DFT results

At the PET-OMat-S+D3(BJ) (machine-learned potential) level, monoclinic YCuSe₂ (P2₁/c) (+3% isotropic strain within the (100) plane) shows an energy relative to the unstrained cell of 13.14 meV/atom and a mean in-plane stress, positive in tension of 3.291 GPa.
At the MACE-MPA-0 (machine-learned potential) level, rhombohedral SnSi₆C₇ (R3m) (-2% isotropic strain within the (112̄0) plane) shows an energy relative to the unstrained cell of 13.47 meV/atom and a mean in-plane stress, positive in tension of -9.780 GPa.
At the PET-MAD-S 1.6 (machine-learned potential) level, a sheet of ordered W₀.₅Mo₀.₅S₂ (uniaxial strain εyy = -1.5%, y in-plane and ⊥ shortest lattice vector) shows an energy relative to the unstrained cell of 2.760 meV/atom and a uniaxial stress, positive in tension of -2.016 N/m.
According to GGA-PBEsol, Ba2TiSnO6 (P4/mmm) (-2.4% biaxial strain in the (100) plane, other dimensions held) has an energy relative to the unstrained cell of 21.72 meV/atom and a mean in-plane stress, positive in tension of -11.19 GPa.
According to SevenNet-l3i5 (machine-learned potential), hexagonal Mg₁₄AgSb (P6̄m2) (uniaxially strained by +2% along [0001], zero transverse strain) has an energy relative to the unstrained cell of 1.345 meV/atom and a uniaxial stress, positive in tension of 0.963 GPa.
According to PET-OMat-S (machine-learned potential), hexagonal V₃Fe₃Sn₂ (P6̄m2) ([0001] axis strained uniaxially by +4.5%) has an energy relative to the unstrained cell of 19.15 meV/atom and a uniaxial stress, positive in tension of 8.700 GPa.
At the PBE+D3(BJ) level, SnWS3Se (P3m1) (-1% biaxial strain in the (0001) plane) shows an energy relative to the unstrained cell of 3.024 meV/atom and a mean in-plane stress, positive in tension of -2.338 GPa.
At the PET-MAD-S 1.6+D3(BJ) (machine-learned potential) level, orthorhombic SnO (Pmn2₁) (under +1.5% shear between [001] and [100]) shows an energy relative to the unstrained cell of 0.314 meV/atom and a shear stress of 0.374 GPa.